When O vacancy decorated with 2 H atoms near the amorphous SiO₂/amorphous InGaZnO₄ interface (0.7 angstroms inside the InGaZnO₄ (amorphous) from interface 2) is calculated with HSE (remark: one site in one model; includes a wider rearrangement of the stack; an unsure charge correction; a lower structure may be missing; the passivant doesn't stay bonded at the defect; binding against interstitial H probably comes from the glass's unlike sites, not an attraction; not checked against measurements), the binding energy relative to 2 separated H interstitials 4.1 Å deep in amorphous SiO₂ (positive for binding), with the Fermi level at the a-InGaZnO₄ midgap is 1.68 eV.